{"compound": "BaCoN", "space_group": "Cmcm", "system": "double counting: following, kelvin: 600", "method": "PBEsol+DMFT at 600 K", "magnetic-ion contribution to the states at the poorer edge of the DMFT gap (0 if there is no gap or a wide band sets it) [%]": 0.0}
{"compound": "monoclinic calcium lutetium aluminum oxide (CaLuAlO4)", "space_group": "C2, no. 5", "method": "DFT-r2SCAN", "ΔHf [eV atom⁻¹]": -3.47}